low quartz (silicon(IV) oxide), H$_\text{i}$–C$_\text{O}$ complex, net charge +1 e by r2SCAN (remark: such values missed their lab check) → initial-state ΔE$_{B}$(O 1s), defective minus perfect crystal, for a single atom 2.7 Å from the defect centre (lower signed value of 2 site types there) 1.04 eV, O 1s BE shift vs. defect-free bulk in the initial-state approximation (single atom 2.7 Å from the defect centre, higher-valued of 2 environments at this distance) 1.50 eV, initial-state ΔE$_{B}$(O 1s), defective minus perfect crystal, for a single atom 2.8 Å from the defect centre (lower signed value of 2 site types there) 0.90 eV, O 1s BE shift vs. defect-free bulk in the initial-state approximation (single atom 2.8 Å from the defect centre, higher-valued of 2 environments at this distance) 1.43 eV, initial-state shift in O 1s core-electron binding energy (ΔCEBE) from its perfect-crystal value, for a single atom 2.9 Å from the defect center 0.90 eV, initial-state ΔE$_{B}$(O 1s) w.r.t. perfect crystal (avg. of 2 atoms at r = 3.0 Å from defect center, lower-valued of 2 site types at this r) 0.94 eV